{"compound": "a-In-Ga-O (In:Ga = 1:1) containing an H_i defect", "system": "mean over samples", "method": "DD-PBE0 + transition-state theory with r²SCAN prefactors", "remark": "a learned potential made the glass; the activation energy is too high, to judge by measurements", "log10 defect diffusivity (cm²/s), 100 °C, EF at conduction band minimum, trapping at q = -1": -20.3, "log10 defect diffusivity (cm²/s), 200 °C, EF at conduction band minimum, trapping at q = -1": -16.2}